Calculated properties

InBi<sub>3</sub>S<sub>3</sub>Se<sub>3</sub> in R3m, -2% (001) biaxial strain | PBE+D3(BJ) | hole mass (harmonic mean over directions) 0.550 m_e | energy relative to the unstrained cell 6.444 meV/atom | mean in-plane stress, positive in tension -1.989 GPa